Simulation summary

LAK on r²SCAN geometries run on InGaZnO4 in the amorphous state, In atom (bonded to 5 O at 2.07 to 2.26 Å), sample 7, generated by quenching, no defect introduced (remark: such values missed their lab check, which had only other elements; a learned potential made the glass) finished: indium-115 quadrupolar coupling C_Q = -168 MHz